DFT results

Formula; System; Functional; Remark; Result
gas-phase reaction SnCl3(NiPr2) → SnHCl3 + iPrN=CMe2; -; transition-state theory on ωB97M-V//PBE0-D3(BJ); not checked against measurements; "common logarithm of the unimolecular rate coefficient in the high-pressure limit (s⁻¹), 200 °C -10.3; common logarithm of the unimolecular rate coefficient in the high-pressure limit (s⁻¹), 300 °C -6.2; common logarithm of the unimolecular rate coefficient in the high-pressure limit (s⁻¹), 400 °C -3.3"
the Σ25 (710)[001] symmetric tilt grain boundary in fcc Ir; -; PBEsol; not checked against measurements; W_sep (work of separation) 4.88 J/m2
pristine TiN(100); "reaction [CH3O]* + Mo(PhEt)2 → [CH3O]Mo(PhEt)* + PhEt (Mo(PhEt)2 = bis(ethylbenzene)molybdenum) at a full inhibitor layer of trimethoxy(propyl)silane (bound by Si(nPr)(OMe)3 → SiC5H13O2* + CH3O*; 1.7 per nm²), less one molecule per cell,, surface cell area 1.78 nm², p = 10 Pa"; transition-state theory on r2SCAN+rVV10; "not checked against measurements; from a constrained structure, not a true saddle; its electronic state is in doubt; with estimated vibrations"; "log10 A (s⁻¹), reaction from the adsorbed state, 250 °C 12.8; log10 of the surface reaction rate constant relative to the adsorbed state, k in s⁻¹, T = 250 °C -10.7"
a-In–Ga–Zn–O with cation ratio In:Ga:Zn = 3:2:1; In atom (bonded to 5 O at 2.05 to 2.40 Å), pristine, quenched model 1; r2SCAN with semicore states; "such values missed their lab check, which had only other elements; a learned potential made the glass"; ¹¹⁵In C_Q 197 MHz
bare Mo(110); C atom (bonded to 3 H and C) of intact adsorbed EtSH, coverage 0.89 per nm²; r2SCAN on r2SCAN+rVV10 geometries; at best metastable, as a reacted form is lower; ground-state Bader charge of C 0.01 e
tetragonal ZrO2 in P42/nmc with Y at 6.25% and Ge at 3.12% of the cation sites and O vacancies at 1.56% of the O sites for charge neutrality; zero pressure, one Zr29Y2GeO63 SQS; HSE06; not checked against measurements; "shortest pseudocubic lattice parameter 5.093 Å; intermediate edge length of the pseudocubic cell 5.093 Å; longest pseudocubic lattice constant 5.168 Å"
a-GaZnO (Ga:Zn = 1:1); "O atom (neighbours Ga at 1.87 Å (which has 4 O), Ga at 1.89 Å (3 O), Zn at 2.01 Å (5 O); 3.03 Å from the defect) at an O vacancy holding one H (charge 0; as H on metal; the missing O was bonded to 1 Ga and 3 Zn; nearest metals Zn at 1.7 Å, Zn at 2.0 Å, Ga at 2.2 Å, Zn at 2.7 Å and Ga at 3.3 Å)"; LAK on r2SCAN geometries; "not checked against measurements; a learned potential made the glass; this form is never the stable one in HSE06"; "¹⁷O isotropic hyperfine coupling constant -105 MHz; ¹⁷O HFC tensor principal value of least magnitude -83.0 MHz; oxygen-17 principal hyperfine parameter A of intermediate magnitude -83.0 MHz; principal ¹⁷O HFCC (largest in magnitude) -148 MHz"
amorphous InGaZnO4 with a low mass density of 5.24 g cm⁻³; "O atom (bonded to 3 In and 1 Ga; 2.50 Å from the defect) at interstitial H (charge -1; as H on metal; nearest metals Ga at 1.6 Å, Zn at 2.4 Å, Zn at 2.4 Å, Zn at 2.8 Å and In at 3.0 Å)"; r²SCAN; "not checked against measurements; a learned potential made the glass; usually not the lowest form at this charge; without the cell's charged background, about 0.2 eV higher per unit of positive charge; with the core hole its sign may differ"; "initial-state chemical shift of the O 1s binding energy from its mean in the defect-free film -0.39 eV; change in the atom's initial-state O 1s binding energy on introducing the defect -0.39 eV"
baddeleyite (zirconia); interstitial H atom adjacent to Al replacing Zr, charge 0, atom: O with 1 H at 0.97 Å, 1 Al at 2.13 Å and 2 Zr at 2.32 Å, 1.0 Å from the defect; r²SCAN; -; "ground-state Bader charge of O -1.39 e; defect-induced change in the Bader charge on oxygen -0.09 e"
α-cristobalite SiO2(101) with 4.9 single Si-OH groups per nm²; reaction O-H* + SiH(NMe2)3 → O-Si(NMe2)3* + H2 (first ligand exchange), slab model with a 1.63 nm² lateral cell; ωB97M-V//r2SCAN+rVV10 with a CCSD(T) cluster correction; r2SCAN+rVV10 missed its lab check on barriers; "activation energy with respect to the adsorbed reactant 2.01 eV; energy of the transition state above the separated reactants 1.02 eV; activation energy of the reverse reaction starting from the adsorbed products 2.99 eV; overall energy barrier including desorption (largest rise from any state to a later one) 2.01 eV"
formation of [SiF5(H2O)]⁻ from [SiF4(H2O)2] and F⁻ in water with release of H2O; -; ωB97M-V/SMD//B3LYP-D4 with 12 explicit outer waters; "this method missed its lab check; the method's mean absolute error on like measurements is 1.8 log units"; "log K for binding at 25 °C 5.9; standard reaction Gibbs energy at 25 °C -33.8 kJ mol⁻¹"
the gas-phase ligand exchange GaF3 + SiH2Cl2 → GaClF2 + SiH2ClF; -; transition-state theory with Eckart tunneling on PW6B95-D3(BJ)//ωB97X-D3(BJ); "not checked against measurements; overstated, as the saddle lies below the reactants"; "log10(k_∞/cm³ molecule⁻¹ s⁻¹) at 100 °C -10.1; log10(k_∞/cm³ molecule⁻¹ s⁻¹) at 200 °C -10.9; log10(k_∞/cm³ molecule⁻¹ s⁻¹) at 300 °C -11.4; log10(k_∞/cm³ molecule⁻¹ s⁻¹) at 400 °C -11.8"
a free-standing (001) film of 6 cation layers cut from polar orthorhombic (Pca21) HfO2; polar axis c, with 1 NH3 taken up on each face per 26 Å² cell, faces named by its polarization as cut; PBEsol on r2SCAN+rVV10 geometries; "not checked against measurements; the film left that phase as it relaxed, and what it became depends on the search; sensitive to the arrangement of H"; electron potential energy in vacuum outside the positive polar surface minus that outside the negative one 0.00 eV
SiO2/Si0.75Ge0.25(001) strained to Si; "O atom (bonded to 2 Si at 1.62 to 1.67 Å with an angle of 129°; 5.1 Å from the defect's centre; 0.8 Å into the amorphous SiO2 from the interface) at interstitial H (charge -1; 0.7 Å into the amorphous SiO2 from the interface) in a stack"; r2SCAN ΔSCF on HSE06 geometries; "atoms' shifts narrowly missed their lab check; one small model of the interface; the alloy is an ordered stand-in"; change in the same atom's O 1s binding energy on introducing the defect -0.43 eV
bare W(110) slab; "reaction [C5H4N]* + Mo(PhEt)2 → [C5H4N]Mo(PhEt)* + PhEt (Mo(PhEt)2 = bis(ethylbenzene)molybdenum) at a full inhibitor layer of pyridine (bound by pyridine → C5H4N* + ½ H2; 4.7 per nm²), less one molecule per cell,, 1.48 nm² of surface per supercell"; rev-vdW-DF2//r2SCAN+rVV10; "not checked against measurements; a spectator ligand has slipped on or left its metal; a structure isn't fully relaxed"; "E(adsorbed products) − E(separated reactants) -1.98 eV; ΔE, separated reactants → separated products -1.42 eV"
NH2/NH-terminated β-Si3N4(0001) (6.0 NH2 nm⁻², 6.0 NH nm⁻²); reaction N-H* + Si(nPr)Cl3 → N-Si(nPr)Cl2* + HCl (first ligand exchange), slab model with a 1.50 nm² lateral cell; RPBE//r2SCAN+rVV10; "r2SCAN+rVV10 missed its lab check on barriers; other bonds change too"; "activation energy of the reverse reaction starting from the adsorbed products 0.73 eV; overall energy barrier including desorption (largest rise from any state to a later one) 1.52 eV"